Calculated properties

## bixbyite indium oxide, S atom occupying an O lattice site
DFT (r2SCAN) results
closest sulfur–indium distance, charge state 0: 2.34 Å
S dopant offset from the lattice site at q = 0: 0.24 Å